- hydroxylated monoclinic HfO₂ (1̄11) facet with 2.3 terminal OH and 2.3 μ-OH groups per nm², surface Hf atom (bonded to 7 O, and to O of the adsorbate; 1.8 Å below the adsorbate-free surface's top heavy atom) beside adsorbed atomic O, surface concentration Γ = 0.76 nm⁻²: r2SCAN ΔSCF on r2SCAN+rVV10 geometries (remark: its lab check passed, but had no case like this; its calibration, in a metal, may not carry over; less sure for a transition metal in a compound) core-level Hf 4f7/2 binding energy (from the vacuum level of the adsorbate-free surface, calibrated to one measured line) 21.47 eV
- α-cristobalite SiO₂(101) slab with single (Q3) silanols at a coverage of 4.9 nm⁻², Hf atom (in C9H23HfN2O; bonded to O and 2 N, and to 2 O of the surface) of the adsorbed product of the step O-Hf(NEtMe)3* + iPrOH → O-Hf(NEtMe)2(OiPr)* + HNEtMe (earlier: Hf(NEtMe)4 binds at O-H and loses NEtMe as HNEtMe), surface concentration Γ = 0.61 nm⁻²: PBEsol ΔSCF on r2SCAN+rVV10 geometries (remark: its lab check passed, but had no case like this; its calibration, in a metal, may not carry over; the product may have lower forms; less sure for a transition metal in a compound) core-level Hf 4f7/2 binding energy (from the vacuum level of the adsorbate-free surface, calibrated to one measured line) 20.79 eV